{"formula": "monoclinic HfO₂", "sg": "P2₁/c", "case": "S–C complex (S(O)–C(O)), charge +1, spin 1/2, on the O site with 3 Hf at a mean 2.08 Å and the O site with 3 Hf at a mean 2.08 Å, about C1 symmetry, nucleus: O with 3 Hf at 2.04 to 2.16 Å, 3.93 Å from the atom with the most spin", "xc": "r2SCAN on HSE06 geometries", "eQV_zz/h at the ¹⁷O nucleus [MHz]": 0.95, "integrated spin magnetization in the atom's Voronoi volume [electrons]": 0.022}